Simulation summary

HSE06 ΔSCF on r2SCAN+rVV10 geometries gives a surface Hf atom (bonded to 6 O, and to O of the adsorbate; 1.6 Å below the adsorbate-free surface's top heavy atom) beside the adsorbed product of the step O-Hf(MeCp)2(OMe)* + H2O → O-Hf(MeCp)2(OH)* + MeOH (earlier: Hf(MeCp)2Me(OMe) binds at O-H and loses Me as CH4) on hydroxylated monoclinic HfO$_{2}$($\bar{1}$11) surface (2.3 terminal OH/nm², 2.3 bridging OH/nm²) (coverage 0.76 × 10¹⁴ cm⁻²) (remark: its lab check passed, but had no case like this; the product may have lower forms; less sure for a transition metal in a compound) a core-level Hf 4f7/2 binding-energy shift (relative to the substrate's own line) of 0.16 eV.